Computed values

[Ni(NH$_2$OH)(OH)(H$_2$O)$_4$]+ in water, octahedral, triplet, ligand bound by 1 amine N, protonated at O on N; ligand, in any protonation state: hydroxylamine | B3LYP-D4/C-PCM with no outer waters | highest normal-mode frequency (harmonic): 3828 cm⁻¹
aqueous [TiO(C6H5O)(OH)3]²⁻, distorted square pyramidal, singlet, ligand bound by 1 phenolic O; ligand, in any protonation state: phenolate | B3LYP-D4/C-PCM with no outer waters | highest normal-mode frequency (harmonic): 3812 cm⁻¹
[Ce(CH$_3$O$_3$S)(H$_2$O)$_8$]2+ (solvent: water), tricapped trigonal prismatic, doublet, ligand bound by 1 sulfuryl O; ligand, in any protonation state: methanesulfonate | B3LYP-D4/C-PCM with no outer waters | highest normal-mode frequency (harmonic): 3839 cm⁻¹